HSE06 + transition-state theory with r²SCAN prefactors gives H_i defect in amorphous Ga-Zn oxide, cation ratio Ga:Zn = 1:5 (simulation cell of 150 atoms, sample ID 7) (remark: a learned potential made the glass; the activation energy is too high, to judge by measurements) a common logarithm of the pre-exponential diffusion constant D₀ in cm² s⁻¹, charge state +1, 100 to 400 °C of -0.9.